Relaxed structures from a DFT study of SiMe3F adsorbed on bare monoclinic ZrO2(-111)

They can include metastable forms and reference structures, such as a clean host or a free molecule. Learned potentials proposed many of the starting structures, and made any amorphous part.

A slab (C3FH9O72SiZr36), relaxed in r2SCAN+rVV10 with the first 36 atoms held:
122
Lattice="11.9703 0 0 -4.9808 11.1149 0 0 0 30" pbc="T T F"
O 8.003 3.232 5
O 2.352 6.937 5
O -3.298 10.642 5
O 10.682 0.442 5.446
O 5.032 4.147 5.446
O -0.619 7.852 5.446
O 4.436 0.532 5.537
O -1.214 4.237 5.537
O 5.106 7.942 5.537
O 8.232 0.659 5.926
Zr 9.528 2.347 5.899
O 2.582 4.364 5.926
Zr 3.877 6.052 5.899
O -3.069 8.069 5.926
Zr -1.773 9.757 5.899
O 1.8 2.027 6.142
O 8.12 5.732 6.142
O 2.47 9.437 6.142
Zr 3.832 2.599 6.155
Zr -1.819 6.304 6.155
Zr 4.501 10.009 6.155
Zr 6.307 0.128 6.431
Zr 0.589 0.353 6.428
Zr 0.657 3.833 6.431
Zr 6.909 4.058 6.428
Zr 6.976 7.538 6.431
Zr 1.258 7.763 6.428
O 5.876 2.143 6.948
O 0.226 5.848 6.948
O 6.546 9.553 6.948
O -0.562 2.257 7.149
O 5.758 5.962 7.149
O 0.108 9.667 7.149
O 8.593 3.098 7.498
O 2.943 6.803 7.498
O -2.708 10.508 7.498
O 3.777 2.969 8.138
O -1.871 6.675 8.132
O 4.448 10.373 8.138
O 6.698 0.217 8.509
O 1.047 3.921 8.51
O 7.361 7.628 8.509
O 0.244 0.308 8.736
O 6.56 4.009 8.738
O 0.91 7.714 8.741
Zr 5.541 2.07 9.046
Zr 6.21 9.478 9.048
Zr -0.103 5.773 9.053
O 4.246 0.474 9.17
O -1.4 4.174 9.177
O 4.915 7.885 9.197
Zr -0.277 2.295 9.286
Zr 6.042 6 9.287
Zr 0.393 9.704 9.29
Zr 8.621 3.613 9.514
Zr 2.962 7.308 9.525
Zr -2.68 11.029 9.514
O 9.745 1.722 9.614
O 4.096 5.43 9.619
O -1.548 9.134 9.637
Zr -2.851 7.536 9.749
Zr 8.451 0.131 9.755
Zr 2.795 3.841 9.764
O 1.779 1.9 10.074
O 8.099 5.6 10.063
O 2.454 9.301 10.071
O 7.299 1.981 10.296
O 1.65 5.686 10.302
O -4 9.398 10.291
O 4.556 2.927 10.667
O -1.13 6.596 10.654
O 5.236 10.348 10.67
O -0.238 2.839 11.306
O 6.098 6.553 11.299
O 0.458 10.317 11.289
O 8.924 3.648 11.646
O 3.271 7.354 11.682
O -2.386 11.075 11.652
O 8.127 0.059 11.86
O 2.456 3.779 11.87
O -3.178 7.478 11.858
Zr 1.446 1.862 12.377
Zr 7.699 2.073 12.372
Zr 7.77 5.555 12.365
Zr 2.052 5.789 12.415
O 0.834 7.627 12.401
Zr 2.112 9.259 12.352
Zr -3.611 9.496 12.364
O 0.227 0.191 12.648
Zr 4.531 3.315 12.642
O 6.562 3.88 12.616
Zr -1.139 7.032 12.628
Zr 5.186 10.719 12.65
Zr -1.18 3.575 12.897
O 0.125 5.285 12.936
Zr 5.155 7.264 12.902
O 6.445 8.967 12.909
Zr -0.505 10.986 12.891
O 5.795 1.547 12.955
O 4.014 5.324 13.192
O 9.567 1.681 13.275
O -1.746 9.105 13.256
O 3.319 1.763 13.361
O -2.336 5.452 13.354
O 3.986 9.177 13.363
O 0.347 2.691 13.814
O 6.68 6.372 13.804
O 0.981 10.014 13.805
F 2.167 6.65 14.583
H -0.296 8.144 15.022
H -0.978 6.468 15.213
C -0.355 7.253 15.659
H 1.034 4.222 15.811
Si 1.355 6.647 16.034
C 1.432 4.887 16.584
H -0.873 7.565 16.57
H 2.301 8.834 16.554
H 2.461 4.584 16.79
C 2.311 7.859 17.048
H 3.35 7.546 17.17
H 0.85 4.73 17.495
H 1.877 7.979 18.043

A slab (C3FH9O72SiZr36), relaxed in r2SCAN+rVV10 with the first 36 atoms held:
122
Lattice="11.9703 0 0 -4.9808 11.1149 0 0 0 30" pbc="T T F"
O 8.003 3.232 5
O 2.352 6.937 5
O -3.298 10.642 5
O 10.682 0.442 5.446
O 5.032 4.147 5.446
O -0.619 7.852 5.446
O 4.436 0.532 5.537
O -1.214 4.237 5.537
O 5.106 7.942 5.537
O 8.232 0.659 5.926
Zr 9.528 2.347 5.899
O 2.582 4.364 5.926
Zr 3.877 6.052 5.899
O -3.069 8.069 5.926
Zr -1.773 9.757 5.899
O 1.8 2.027 6.142
O 8.12 5.732 6.142
O 2.47 9.437 6.142
Zr 3.832 2.599 6.155
Zr -1.819 6.304 6.155
Zr 4.501 10.009 6.155
Zr 6.307 0.128 6.431
Zr 0.589 0.353 6.428
Zr 0.657 3.833 6.431
Zr 6.909 4.058 6.428
Zr 6.976 7.538 6.431
Zr 1.258 7.763 6.428
O 5.876 2.143 6.948
O 0.226 5.848 6.948
O 6.546 9.553 6.948
O -0.562 2.257 7.149
O 5.758 5.962 7.149
O 0.108 9.667 7.149
O 8.593 3.098 7.498
O 2.943 6.803 7.498
O -2.708 10.508 7.498
O 3.778 2.963 8.138
O -1.873 6.674 8.138
O 4.449 10.38 8.132
O 6.692 0.219 8.509
O 1.047 3.922 8.509
O 7.367 7.626 8.51
O 0.24 0.304 8.741
O 6.564 4.013 8.736
O 0.91 7.714 8.738
Zr 5.54 2.068 9.048
Zr -0.11 5.775 9.046
Zr 6.216 9.479 9.053
O 4.245 0.475 9.197
O -1.405 4.18 9.17
O 4.92 7.879 9.177
Zr -0.277 2.295 9.29
Zr 6.043 6 9.286
Zr 0.392 9.705 9.287
Zr 8.62 3.62 9.514
Zr 2.97 7.318 9.514
Zr -2.689 11.013 9.525
O 9.752 1.725 9.638
O 4.095 5.427 9.614
O -1.554 9.135 9.618
Zr 8.45 0.126 9.749
Zr 2.8 3.836 9.755
Zr -2.856 7.546 9.764
O 1.784 1.892 10.07
O 8.099 5.605 10.074
O 2.448 9.305 10.063
O 7.3 1.988 10.29
O 1.649 5.686 10.295
O -4 9.391 10.302
O 4.566 2.938 10.67
O -1.095 6.632 10.667
O 5.189 10.301 10.654
O -0.212 2.908 11.288
O 6.082 6.544 11.306
O 0.447 10.259 11.299
O 3.273 7.353 11.646
O 8.914 3.666 11.652
O -2.38 11.059 11.682
O 8.123 0.068 11.858
O 2.476 3.764 11.86
O -3.195 7.484 11.87
O 0.164 0.218 12.399
Zr 1.442 1.849 12.351
Zr 7.69 2.087 12.363
Zr 7.765 5.568 12.377
Zr 2.048 5.778 12.372
Zr 2.119 9.261 12.365
Zr -3.599 9.495 12.415
O 6.547 3.896 12.649
Zr -1.12 7.021 12.642
O 0.911 7.586 12.616
Zr 5.18 10.737 12.628
Zr 4.516 3.31 12.65
O 5.775 1.558 12.91
Zr -1.175 3.578 12.891
Zr 5.14 7.28 12.898
O 6.445 8.991 12.936
Zr -0.496 10.969 12.902
O 0.144 5.253 12.955
O -1.638 9.03 13.192
O 9.555 1.697 13.256
O 3.917 5.386 13.275
O 3.316 1.767 13.363
O -2.332 5.468 13.36
O 3.984 9.156 13.353
O 0.31 2.604 13.805
O 6.667 6.397 13.814
O 1.029 10.077 13.804
F -3.487 10.36 14.582
H 10.988 0.741 15.015
H 5.338 10.174 15.205
C 5.955 10.963 15.651
H 7.356 7.946 15.834
Si -4.302 10.373 16.031
H 1.606 1.458 16.519
H 10.414 0.156 16.561
C 7.753 8.619 16.601
H -3.187 8.322 16.81
C 1.624 0.491 17.029
H 2.666 0.19 17.158
H 7.17 8.47 17.513
H 1.187 0.622 18.021

A slab (C3FH9O72SiZr36), relaxed in r2SCAN+rVV10 with the first 36 atoms held:
122
Lattice="11.9703 0 0 -4.9808 11.1149 0 0 0 30" pbc="T T F"
O 8.003 3.232 5
O 2.352 6.937 5
O -3.298 10.642 5
O 10.682 0.442 5.446
O 5.032 4.147 5.446
O -0.619 7.852 5.446
O 4.436 0.532 5.537
O -1.214 4.237 5.537
O 5.106 7.942 5.537
O 8.232 0.659 5.926
Zr 9.528 2.347 5.899
O 2.582 4.364 5.926
Zr 3.877 6.052 5.899
O -3.069 8.069 5.926
Zr -1.773 9.757 5.899
O 1.8 2.027 6.142
O 8.12 5.732 6.142
O 2.47 9.437 6.142
Zr 3.832 2.599 6.155
Zr -1.819 6.304 6.155
Zr 4.501 10.009 6.155
Zr 6.307 0.128 6.431
Zr 0.589 0.353 6.428
Zr 0.657 3.833 6.431
Zr 6.909 4.058 6.428
Zr 6.976 7.538 6.431
Zr 1.258 7.763 6.428
O 5.876 2.143 6.948
O 0.226 5.848 6.948
O 6.546 9.553 6.948
O -0.562 2.257 7.149
O 5.758 5.962 7.149
O 0.108 9.667 7.149
O 8.593 3.098 7.498
O 2.943 6.803 7.498
O -2.708 10.508 7.498
O 3.777 2.961 8.136
O -1.876 6.667 8.142
O 4.446 10.365 8.138
O 6.694 0.215 8.508
O 1.04 3.922 8.511
O 7.367 7.625 8.513
O 0.239 0.301 8.739
O 6.562 4.009 8.739
O 0.91 7.714 8.738
Zr 5.541 2.067 9.048
Zr 6.214 9.475 9.049
Zr -0.12 5.78 9.061
O 4.247 0.475 9.188
O -1.404 4.176 9.197
O 4.919 7.883 9.197
Zr -0.279 2.293 9.284
Zr 6.044 5.999 9.289
Zr 0.39 9.701 9.288
Zr 8.616 3.608 9.518
Zr 2.968 7.314 9.516
Zr -2.684 11.023 9.514
O 9.739 1.72 9.605
O 4.093 5.427 9.609
O -1.558 9.136 9.617
Zr 8.45 0.127 9.754
Zr 2.797 3.833 9.751
Zr -2.838 7.529 9.777
O 1.774 1.898 10.061
O 8.097 5.598 10.08
O 2.447 9.303 10.07
O 7.292 1.974 10.296
O 1.65 5.684 10.29
O -4.002 9.386 10.299
O 4.56 2.934 10.67
O -1.096 6.631 10.686
O 5.232 10.347 10.671
O -0.253 2.811 11.307
O 6.07 6.523 11.308
O 0.426 10.251 11.302
O 8.898 3.631 11.648
O -2.408 11.079 11.648
O 3.264 7.352 11.658
O 8.116 0.054 11.858
O 2.459 3.76 11.853
O -3.18 7.467 11.889
Zr 1.432 1.851 12.373
Zr 7.679 2.065 12.375
Zr 7.751 5.546 12.374
Zr 2.027 5.777 12.362
Zr 2.1 9.254 12.36
Zr -3.622 9.495 12.371
Zr 4.507 3.305 12.649
O 6.536 3.877 12.647
O 0.88 7.587 12.569
O 0.213 0.178 12.661
Zr -1.149 7.015 12.717
Zr 5.174 10.712 12.652
O 5.763 1.544 12.919
Zr -1.195 3.555 12.899
O 0.12 5.245 12.915
Zr 5.134 7.264 12.906
O 6.424 8.955 12.902
Zr -0.525 10.967 12.901
O 9.549 1.669 13.28
O -2.353 5.419 13.349
O 3.9 5.362 13.27
O -1.763 9.132 13.258
O 3.305 1.759 13.365
O 3.968 9.167 13.37
O 0.334 2.67 13.81
O 6.651 6.365 13.809
O 0.992 10.05 13.806
F -0.735 7.156 14.97
H 2.337 6.184 15.218
H 2.043 7.939 15.404
H 0.098 4.256 15.759
C 1.917 6.957 15.87
Si 0.135 6.67 16.287
C -0.307 4.895 16.549
H -1.393 4.773 16.576
H 2.524 6.942 16.779
H -0.234 8.838 17.376
H 0.091 4.532 17.501
C -0.458 7.799 17.627
H -1.537 7.706 17.765
H 0.024 7.571 18.581

A slab (C3FH9O72SiZr36), relaxed in r2SCAN+rVV10 with the first 36 atoms held:
122
Lattice="11.9703 0 0 -4.9808 11.1149 0 0 0 30" pbc="T T F"
O 8.003 3.232 5
O 2.352 6.937 5
O -3.298 10.642 5
O 10.682 0.442 5.446
O 5.032 4.147 5.446
O -0.619 7.852 5.446
O 4.436 0.532 5.537
O -1.214 4.237 5.537
O 5.106 7.942 5.537
O 8.232 0.659 5.926
Zr 9.528 2.347 5.899
O 2.582 4.364 5.926
Zr 3.877 6.052 5.899
O -3.069 8.069 5.926
Zr -1.773 9.757 5.899
O 1.8 2.027 6.142
O 8.12 5.732 6.142
O 2.47 9.437 6.142
Zr 3.832 2.599 6.155
Zr -1.819 6.304 6.155
Zr 4.501 10.009 6.155
Zr 6.307 0.128 6.431
Zr 0.589 0.353 6.428
Zr 0.657 3.833 6.431
Zr 6.909 4.058 6.428
Zr 6.976 7.538 6.431
Zr 1.258 7.763 6.428
O 5.876 2.143 6.948
O 0.226 5.848 6.948
O 6.546 9.553 6.948
O -0.562 2.257 7.149
O 5.758 5.962 7.149
O 0.108 9.667 7.149
O 8.593 3.098 7.498
O 2.943 6.803 7.498
O -2.708 10.508 7.498
O 3.77 2.965 8.141
O -1.87 6.679 8.126
O 4.451 10.385 8.139
O 6.699 0.223 8.511
O 1.048 3.912 8.514
O 7.364 7.633 8.506
O 0.253 0.32 8.731
O 6.558 4.009 8.738
O 0.907 7.719 8.743
Zr 5.537 2.075 9.045
Zr 6.207 9.48 9.044
Zr -0.089 5.773 9.055
O 4.248 0.469 9.168
O -1.399 4.169 9.176
O 4.918 7.892 9.18
Zr -0.29 2.301 9.288
Zr 6.039 6.014 9.297
Zr 0.406 9.706 9.307
Zr 8.613 3.617 9.503
Zr 2.954 7.315 9.529
Zr -2.67 11.013 9.492
O 9.744 1.73 9.618
O 4.103 5.428 9.604
Zr -2.855 7.531 9.737
O -1.542 9.132 9.652
Zr 8.444 0.127 9.765
Zr 2.799 3.874 9.776
O 1.78 1.894 10.091
O 8.085 5.603 10.061
O 2.467 9.313 10.071
O 7.302 1.986 10.305
O 1.654 5.686 10.292
O -3.996 9.411 10.287
O -1.172 6.548 10.635
O 4.549 2.92 10.668
O 5.257 10.372 10.665
O -0.227 2.837 11.346
O 6.084 6.585 11.31
O 0.49 10.351 11.295
O 8.96 3.651 11.633
O 3.315 7.347 11.623
O -2.373 11.092 11.64
O -3.175 7.493 11.847
O 8.146 0.067 11.881
O 2.454 3.779 11.889
O 0.785 7.653 12.19
Zr 1.55 1.807 12.257
Zr 7.706 2.07 12.379
Zr 7.735 5.596 12.368
Zr 2.131 9.21 12.398
Zr -3.606 9.495 12.363
Zr 2.069 5.843 12.486
Zr 4.55 3.32 12.638
O 6.585 3.881 12.57
Zr -1.126 7.053 12.585
Zr 5.219 10.73 12.636
O 0.266 0.233 12.677
Zr -1.257 3.636 12.844
Zr 5.096 7.261 12.939
O 6.468 8.986 12.905
Zr -0.465 10.97 12.907
O 5.819 1.555 13.001
O 0.12 5.298 12.957
O 4.099 5.281 13.133
O -1.729 9.102 13.242
O 9.602 1.743 13.288
O -2.343 5.459 13.316
O 4.04 9.203 13.324
O 3.312 1.747 13.364
O 6.675 6.394 13.809
O 0.995 9.994 13.81
O 0.424 2.708 13.879
F 2.462 7.052 14.09
Si 0.564 2.795 15.528
H 2.921 3.518 15.621
H 1.852 4.929 15.597
H -1.287 4.48 15.666
H 1.767 0.66 15.802
H 0.02 0.407 15.917
H 10.069 2.823 15.876
C 1.974 3.916 15.992
C -1.072 3.499 16.109
C 0.836 1.078 16.197
H 2.062 4.003 17.078
H -1.077 3.652 17.191
H 0.913 1.073 17.287

A slab (C3FH9O72SiZr36), relaxed in r2SCAN+rVV10 with the first 36 atoms held:
122
Lattice="11.9703 0 0 -4.9808 11.1149 0 0 0 30" pbc="T T F"
O 8.003 3.232 5
O 2.352 6.937 5
O -3.298 10.642 5
O 10.682 0.442 5.446
O 5.032 4.147 5.446
O -0.619 7.852 5.446
O 4.436 0.532 5.537
O -1.214 4.237 5.537
O 5.106 7.942 5.537
O 8.232 0.659 5.926
Zr 9.528 2.347 5.899
O 2.582 4.364 5.926
Zr 3.877 6.052 5.899
O -3.069 8.069 5.926
Zr -1.773 9.757 5.899
O 1.8 2.027 6.142
O 8.12 5.732 6.142
O 2.47 9.437 6.142
Zr 3.832 2.599 6.155
Zr -1.819 6.304 6.155
Zr 4.501 10.009 6.155
Zr 6.307 0.128 6.431
Zr 0.589 0.353 6.428
Zr 0.657 3.833 6.431
Zr 6.909 4.058 6.428
Zr 6.976 7.538 6.431
Zr 1.258 7.763 6.428
O 5.876 2.143 6.948
O 0.226 5.848 6.948
O 6.546 9.553 6.948
O -0.562 2.257 7.149
O 5.758 5.962 7.149
O 0.108 9.667 7.149
O 8.593 3.098 7.498
O 2.943 6.803 7.498
O -2.708 10.508 7.498
O 3.776 2.966 8.137
O -1.878 6.668 8.142
O 4.453 10.392 8.129
O 6.696 0.221 8.509
O 1.046 3.919 8.512
O 7.37 7.626 8.511
O 0.239 0.312 8.738
O 6.565 4.017 8.731
O 0.913 7.718 8.742
Zr 5.538 2.067 9.045
Zr -0.111 5.782 9.043
Zr 6.225 9.477 9.058
O 4.25 0.475 9.183
O -1.401 4.175 9.185
O 4.916 7.881 9.153
Zr -0.281 2.297 9.304
Zr 6.044 6.009 9.283
Zr 0.392 9.715 9.302
Zr 8.615 3.624 9.503
Zr 2.972 7.326 9.517
Zr -2.691 10.997 9.504
O 4.097 5.432 9.622
O -1.549 9.131 9.603
Zr 8.45 0.123 9.745
O 9.756 1.726 9.651
Zr 2.803 3.847 9.751
Zr -2.861 7.56 9.784
O 1.787 1.889 10.079
O 8.094 5.608 10.079
O 2.444 9.312 10.072
O 7.302 1.997 10.289
O 1.65 5.686 10.298
O -3.992 9.398 10.294
O 5.161 10.268 10.646
O 4.567 2.942 10.66
O -1.09 6.628 10.669
O -0.189 2.913 11.329
O 6.087 6.598 11.293
O 0.444 10.27 11.321
O 8.944 3.67 11.637
O 3.281 7.353 11.645
O -2.335 11.079 11.617
O 8.135 0.084 11.865
O 2.468 3.745 11.858
O -3.188 7.503 11.888
O 0.134 0.265 12.224
Zr 1.541 1.75 12.273
Zr 7.678 2.085 12.359
Zr 7.756 5.607 12.366
Zr 2.055 5.764 12.373
Zr 2.117 9.266 12.373
Zr -3.571 9.546 12.485
Zr 4.537 3.33 12.634
O 6.56 3.913 12.586
Zr -1.099 7.016 12.639
O 0.933 7.561 12.631
Zr 5.197 10.749 12.608
Zr -1.253 3.607 12.833
O 5.795 1.571 12.944
Zr 5.142 7.32 12.894
O 6.461 9.037 12.944
O 0.16 5.197 12.991
Zr -0.52 10.945 12.955
O -1.542 8.987 13.123
O 9.574 1.741 13.255
O 3.347 1.788 13.323
O 3.925 5.381 13.259
O -2.33 5.451 13.331
O 3.992 9.173 13.339
O 6.656 6.406 13.796
O 1.043 10.082 13.817
O 0.328 2.507 13.892
F -3.136 10.751 14.101
H 6.745 10.822 15.094
H 10.155 0.531 15.412
Si 0.08 2.133 15.494
H 9.916 3.464 15.609
C 11.213 0.47 15.685
H 2.366 1.409 16.003
H -0.648 4.475 15.99
C -1.077 3.476 16.109
H 2.196 3.15 16.257
C 1.704 2.184 16.392
H 11.254 0.126 16.723
H -1.297 3.341 17.171
H 1.571 2.018 17.463

A slab (C3FH9O72SiZr36), relaxed in r2SCAN+rVV10 with the first 36 atoms held:
122
Lattice="11.9703 0 0 -4.9808 11.1149 0 0 0 30" pbc="T T F"
O 8.003 3.232 5
O 2.352 6.937 5
O -3.298 10.642 5
O 10.682 0.442 5.446
O 5.032 4.147 5.446
O -0.619 7.852 5.446
O 4.436 0.532 5.537
O -1.214 4.237 5.537
O 5.106 7.942 5.537
O 8.232 0.659 5.926
Zr 9.528 2.347 5.899
O 2.582 4.364 5.926
Zr 3.877 6.052 5.899
O -3.069 8.069 5.926
Zr -1.773 9.757 5.899
O 1.8 2.027 6.142
O 8.12 5.732 6.142
O 2.47 9.437 6.142
Zr 3.832 2.599 6.155
Zr -1.819 6.304 6.155
Zr 4.501 10.009 6.155
Zr 6.307 0.128 6.431
Zr 0.589 0.353 6.428
Zr 0.657 3.833 6.431
Zr 6.909 4.058 6.428
Zr 6.976 7.538 6.431
Zr 1.258 7.763 6.428
O 5.876 2.143 6.948
O 0.226 5.848 6.948
O 6.546 9.553 6.948
O -0.562 2.257 7.149
O 5.758 5.962 7.149
O 0.108 9.667 7.149
O 8.593 3.098 7.498
O 2.943 6.803 7.498
O -2.708 10.508 7.498
O 3.77 2.965 8.141
O -1.87 6.679 8.126
O 4.451 10.385 8.139
O 6.699 0.222 8.512
O 1.048 3.912 8.514
O 7.364 7.633 8.506
O 0.253 0.32 8.731
O 6.558 4.009 8.738
O 0.906 7.719 8.743
Zr 5.537 2.075 9.045
Zr 6.207 9.48 9.044
Zr -0.089 5.773 9.055
O 4.248 0.469 9.168
O -1.399 4.168 9.176
O 4.918 7.892 9.18
Zr -0.291 2.301 9.288
Zr 6.039 6.014 9.297
Zr 0.406 9.706 9.307
Zr 8.613 3.617 9.503
Zr 2.954 7.315 9.529
Zr -2.67 11.012 9.492
O 9.744 1.73 9.618
O 4.103 5.428 9.604
Zr -2.855 7.531 9.737
O -1.542 9.132 9.652
Zr 8.444 0.127 9.766
Zr 2.799 3.874 9.776
O 1.78 1.894 10.091
O 8.085 5.603 10.061
O 2.467 9.313 10.071
O 7.302 1.986 10.305
O 1.654 5.685 10.292
O -3.996 9.41 10.287
O -1.173 6.548 10.635
O 4.549 2.92 10.668
O 5.257 10.372 10.665
O -0.227 2.837 11.346
O 6.084 6.584 11.31
O 0.49 10.351 11.295
O 8.96 3.651 11.633
O 3.315 7.347 11.623
O -2.373 11.092 11.64
O -3.175 7.493 11.847
O 8.145 0.067 11.882
O 2.453 3.779 11.889
O 0.784 7.652 12.189
Zr 1.55 1.807 12.257
Zr 7.705 2.07 12.379
Zr 7.735 5.596 12.368
Zr 2.131 9.209 12.399
Zr -3.606 9.494 12.363
Zr 2.069 5.843 12.486
Zr 4.55 3.32 12.638
O 6.585 3.881 12.571
Zr -1.126 7.052 12.586
Zr 5.218 10.73 12.636
O 0.266 0.233 12.677
Zr -1.257 3.636 12.844
Zr 5.096 7.261 12.939
O 6.468 8.986 12.905
Zr -0.465 10.97 12.907
O 5.818 1.554 13.001
O 0.12 5.298 12.958
O 4.098 5.281 13.135
O -1.729 9.102 13.242
O 9.602 1.743 13.288
O -2.343 5.458 13.317
O 4.04 9.203 13.324
O 3.311 1.747 13.364
O 6.674 6.394 13.809
O 0.994 9.994 13.811
O 0.423 2.707 13.879
F 2.46 7.056 14.088
Si 0.568 2.789 15.528
H 2.916 3.549 15.613
H 1.823 4.942 15.602
H -1.307 4.446 15.678
H 1.801 0.67 15.787
H 0.058 0.393 15.914
H 10.075 2.78 15.886
C 1.963 3.93 15.991
C -1.075 3.468 16.118
C 0.867 1.074 16.19
H 2.056 4.012 17.077
H -1.079 3.619 17.2
H 0.952 1.068 17.279
